DFT results

We ran BEEF-vdW on Co4Ru (I4/m) and found that its net magnetic moment μ is 0.89 μB per atom.
When Co4Ni (I4/mmm) (cell parameters taken from NiCu4) is calculated with DFT (PBEsol), the net magnetic moment μ is 1.46 μB per atom.
We ran AM05 on ZnNiMn2C (P4/mmm) (moments aligned in the same direction) and found that its net magnetic moment μ is 0.81 μB per atom.
We ran DFT (r2SCAN) on Ruddlesden–Popper V3Sr4O10 (remark: not the ground state) and found that its net magnetic moment μ is 0.18 μB per atom.
When Ni3Co3PtMn (Amm2) is calculated with rMS-RPBEl, the net magnetic moment μ is 1.39 μB per atom.
We ran rev-vdW-DF2 on Co2Ta (Fd-3m) (P = 6 GPa) and found that its net magnetic moment μ is 0.07 μB per atom.
When Sr2MnNbO6 (Fm-3m) is calculated with r²SCAN+SOC, the net magnetic moment μ is 0.40 μB per atom.
We ran DFT-LDA on Co3Cu (P-6m2) and found that its net magnetic moment μ is 1.13 μB per atom.
When beta-CrRbCl3 (C2/m) is calculated with ωB97X, the net magnetic moment μ is 0.80 μB per atom.
When MnMg3O4 (Pmmm) is calculated with DFT (PBEsol), the net magnetic moment μ is 0.00 μB per atom.
Measurements on PtPu (Cmcm) find a saturation moment per atom of 0.1 μB (CrB type, approximate, magnetization). We ran PBEsol+SOC on PtPu (Cmcm) and found that its net magnetic moment μ is 2.43 μB per atom.
When Al2Pt4MnV (P4mm) (shear strain of +0.75% between the [100] and [001] directions) is calculated with DFT (r2SCAN), the net magnetic moment μ is 0.00 μB per atom.
When Zn3Pd2Ce (P6/mmm) is calculated with PBEsol+SOC, the net magnetic moment μ is 0.15 μB per atom.
We ran DFT (r2SCAN) on Pt2Co (I4/mmm) and found that its net magnetic moment μ is 0.93 μB per atom.
When TiFeLaBaO6 (I-4) is calculated with vdW-DF2 (remark: not the ground state), the net magnetic moment μ is 0.50 μB per atom.
We ran MS-B86bl on ScTi2Cr3 (P4/mmm) (remark: not the ground state) and found that its net magnetic moment μ is 1.08 μB per atom.